Simulation summary

GGA-PBEsol gives Ni₂W(110) surface (Immm) (8.5 Å film) an E_surf of 2.7 J/m^2.
GGA-PBEsol gives a neutral missing Ni atom in CoNi₂Si₄Ti₂ (P3̄m1) (36-atom cell, from the pure elements) a defect formation energy of 2.2 eV.
TM predicts that Al₃CoPd₂(101) surface (P4/mmm) (11.1 Å film) has a calculated bandgap of 0.0 eV.
r2SCAN meta-GGA gives C₃Si₂Ta (Cmc2₁) a DOS within ~0.4 eV of EF of 0.236 states/eV per atom.
PET-OMat-S (machine-learned potential) predicts that MnP-type NiSi(001) surface (11.0 Å film) has an E_surf of 1.8 J/m^2.
GGA-PBEsol predicts that LaZr₈ (I4/mmm) has a DOS within ~0.2 eV of EF of 1.405 states/eV per atom, a G_Hill of 27.15 GPa, a Hill-averaged Young's modulus of 73.36 GPa, an elastic modulus C11 of 128.3 GPa, an elastic modulus C12 of 37.42 GPa and an elastic modulus C13 of 76.89 GPa.
HSE06 hybrid DFT predicts that a neutral Mn vacancy in Sr2MnAsO6 (I4/m) (40-atom cell) has a calculated largest gap near EF of 1.038 eV, a calculated highest occupied to lowest unoccupied eigenvalue gap of 1.038 eV, a net magnetic moment of the simulation cell (spin only) of 9 Bohr magnetons and a maximum spin magnetic moment on a single atom of 2.768 Bohr magnetons.
PBEsol+DMFT gives Ag₂FeS₄Sn (Pmn2₁) (remark: not the ground state) a max. long-lived d moment (PM state) of 3.760 Bohr magnetons and a largest instantaneous d-electron local moment of 3.825 Bohr magnetons.
BEEF-vdW predicts that Al₃CoNi₃Pt(110) surface (P4mm) (10.0 Å film) (remark: doubtful: it includes the strain energy of another functional's geometry) has an E_surf of 1.8 J/m^2.
HSEsol predicts that F₃KMn(100) surface (P2₁/m) (8.8 Å film) (remark: not the ground state) has a maximum spin magnetic moment on a single atom of 4.437 Bohr magnetons.
DFT-LDA gives Sb substituting for S (site 3 of 3) in ordered W₀.₅Mo₀.₅S₀.₇₅Te₁.₂₅ (P3m1) (1 in 12) (remark: doubtful: the moment doesn't fit the electron count, so bands are partly filled on this k-mesh) a net magnetic moment of the simulation cell (spin only) of 0.506 Bohr magnetons and a maximum spin magnetic moment on a single atom of 0.051 Bohr magnetons.
r2SCAN+rVV10 predicts that BiGe₂InTe₅ (P3m1) has an a of 4.232 Å and a c-axis length of 17.54 Å.
LAK predicts that AsCd₆K₃P₅Rb₃ (P31m) (remark: doubtful: it includes the strain energy of another functional's geometry) has a ΔE_mix vs. P3̄m1 RbKCd₂P₂ and P3̄m1 RbKCd₂As₂ of 1.013 meV/atom.
r2SCAN+D3(BJ) predicts that a 2D sheet of ReS₄Se₂W₂ (Cm) (1 layer) has a cleavage energy Ecl of 0.5 J/m^2.
HSE06 hybrid DFT predicts that double perovskite Ca₂O₆SbSc has a volume per atom of 12 Å3/atom.
r2SCAN+SOC gives ordered W₀.₂Mo₀.₈N (P6̄m2) a DOS within ~0.4 eV of EF of 0.563 states/eV per atom.
r2SCAN+D4 predicts that a 2D sheet of AsSi has an IP of 5.7 eV.
GGA-PBEsol gives Li substituting for Mg in In₂Mg (C2/c) (1 in 8) an a of 6.434 Å, a unit-cell parameter b of 6.428 Å, a c-axis length of 13.87 Å, an average distance from the dopant site to its 12 nearest neighbors of 3.177 Å and a lattice volume change on a per-atom basis of -0.971 %.
HSE06 hybrid DFT gives the (10-10) surface of Y3RuAl3Sn2 (P-62m) (18.6 Å film) a calculated bandgap of 0.0 eV.
GGA-PBEsol gives the (100) surface of Tl2ZnSnSe4 (I-42m) (12.0 Å film) an E_vac − E_CBM of 4.9 eV.
r2SCAN meta-GGA gives Ni substituting for Cu in CuPt₆W (P4/mmm) (1 in 4) an a of 3.929 Å, a c-axis length of 7.693 Å, an average distance from the dopant site to its 12 nearest neighbors of 2.761 Å and a lattice volume change on a per-atom basis of 0.034 %.
GGA-PBEsol gives GeSc₄Te₄(110) surface (C2/m) (11.3 Å film) an IP of 4.4 eV.
r2SCAN meta-GGA gives a neutral missing Co atom (site 3 of 4) in Co₈MoNb₂Ta (Cm) (36-atom cell) (remark: doubtful: two programs disagree under PBEsol) a net magnetic moment of the simulation cell (spin only) of 41.25 Bohr magnetons.
GGA-PBEsol predicts that Rh₂TaZn(100) surface (I4/mmm) (4.1 Å film) has a DOS within ~0.2 eV of EF of 0.826 states/eV per atom.
r2SCAN meta-GGA predicts that Cu₂GaPt₅(100) surface (Pbam) (10.7 Å film) has an E_vac − EF of 4.9 eV.
BEEF-vdW gives the (100) surface of Ti2C (Pnma) (9.9 Å film) an E_vac − EF of 2.9 eV.
HSE06 hybrid DFT predicts that Cd3Hg2Se2Te3 (Cm) has an a of 15.03 Å, a unit-cell parameter b of 4.536 Å, a c-axis length of 11.09 Å, a ρ of 6.469 g/cm^3, a mean nearest-neighbour distance of 2.738 Å and a lattice angle β of the conventional cell of 119.7 degrees.
GGA-PBEsol predicts that Nb3B2 (P4/mbm) has a DOS within ~0.4 eV of EF of 0.314 states/eV per atom.
GGA-PBEsol predicts that CuHf₅Zn₄ (P4/mmm) has a ΔEf of -0.2 eV per atom.
HISS gives Be2Si2P3As (C2) a calculated largest gap near EF of 1.984 eV and a calculated highest occupied to lowest unoccupied eigenvalue gap of 1.984 eV.
GGA-PBEsol predicts that Re substituting for Mo in CMo₂ (P3̄1m) (1 in 18) has a substitution energy E_sub of 0.5 eV.
GGA-PBEsol gives Fe₄Ni₇Pd (Cmmm) a ρ of 9.278 g/cm^3, a mean nearest-neighbour distance of 2.461 Å, an a of 4.994 Å, a unit-cell parameter b of 15.09 Å, a c-axis length of 3.517 Å and an average distance between Fe and its 12 nearest neighbours of 2.492 Å.